| compound | symmetry | system | theory | remark | CBM effective mass [m_e] |
|---|---|---|---|---|---|
| AgAu3Al4O8 | Imm2, No. 44 | - | r2SCAN meta-GGA | - | 0.60 |
| Ga2SSeTe | Cc, No. 9 | - | DFT-LDA | - | 0.18 |
| PdTl2F6 | P-3m1, No. 164 | - | DFT-LDA | - | 2.21 |
| HfZrS2Se2 | Pm, No. 6 | - | HISS | doubtful | 0.60 |
| TlSO2F | P21/m, No. 11 | - | r2SCAN meta-GGA | - | 1.49 |
| TeSe2 | C2, No. 5 | - | r2SCAN+D3(BJ)+SOC | - | 0.15 |
| K2AuBr5 | C2/m | - | vdW-DF-cx | doubtful | 0.26 |
| In4GaPAs4 | Cm, No. 8 | - | r2SCAN meta-GGA | - | 0.03 |
| Rb2PdO2 | Cmc21, No. 36 | - | MS1 | - | 2.07 |
| TlCdCrCl6 | P312, No. 149 | - | HSE12 | - | 1.38 |
| Zn3SSeTe | Imm2, No. 44 | - | r2SCAN+D3(BJ) | - | 0.15 |
| SnGe6Se5Te2 | Imm2, No. 44 | - | r2SCAN meta-GGA | doubtful: the gap is so narrow that the bands may be inverted | 0.15 |
| Ba2Ag2Cu2SeS3 | Cm, No. 8 | - | GGA-PBEsol | doubtful | 0.48 |
| CsSnFBr2 | P21/m, No. 11 | - | GGA-PBEsol | - | 0.48 |
| Cs2GeBr6 | Fm-3m | - | DFT-LDA | - | 0.45 |
| Pb5SnSe6 | Amm2 | sheet, 2 layers | rev-vdW-DF2 | doubtful | 0.12 |
| MgHg2ZnSe4 | I-42m | - | DFT-LDA | doubtful: the gap is so narrow that the bands may be inverted | 0.03 |
| K5RbAu2Br4 | C2 | - | r2SCAN meta-GGA | doubtful | 0.84 |
| Sb4SiSe2S6 | R3m, No. 160 | - | PBEsol+D3 | doubtful | 0.27 |
| CuAuAl2Se4 | I-4, No. 82 | - | SCAN | - | 0.12 |
| In2SeS | P63mc, No. 186 | 2D slab, 2 layers thick | HSE06+D3 | - | 0.21 |
| Y4N2STe2 | C2/m, No. 12 | - | MS1 | - | 0.63 |
| SrSn2Se3 | P-3m1 | - | HSE06 hybrid DFT | - | 0.19 |
| CsNaCuP | P21/m | - | DFT-LDA | - | 0.21 |